{"formula": "Mg4LaY", "sg": "F-43m", "xc": "vdW-DF-C09", "atomic volume [Å³ per atom]": 26.1}